Computed values

Formula; Symmetry; Method; Magnetic moment [μB per atom]
trigonal Co₂In₃; P3̄m1, no. 164; r2SCAN+SOC; 0.4